With DFT (r2SCAN), we obtain for near-interfacial O_i defect in an a-HfO2/a-Al2O3 stack (interface 1, depth 1.7 Å into a-Al2O3, CN(Al) = 2 and CN(Hf) = 1 for charge +2, CN(Al) = 3 for charge -2) (remark: one site in one model; a metastable level in HSE06; its depth differs with its charge; the same calculation in HSE06 missed its lab check) a transition level above valence band of amorphous HfO2 (0/-1) of 1.40 eV.